Calculated properties

| Crystal | Space group | Functional | G [GPa] | Young modulus [GPa] | Poisson's ratio | Density [g cm⁻³] | Inverse volume compressibility [GPa] | Universal anisotropy index A^U |
|---|---|---|---|---|---|---|---|---|
| Pt2SnS6 | #12 | r2SCAN+rVV10 | 27.7 | 69.1 | 0.25 | 6.27 | 31.8 | 5.4 |
| CaLaRh | R-3m | r2SCAN+rVV10 | 10.5 | 28.1 | 0.34 | 4.99 | 26.5 | 0.93 |